Computed values

Q: What does PET-OMAD-S (machine-learned potential) give for LaLi3 (space group Pm-3m, #221) (remark: doubtful: the cell and its end members may not have kept one structure)?
A: The enthalpy of mixing ΔH_mix with respect to pure Fm-3m lanthanum and Fm-3m lithium is 350.6 meV per atom.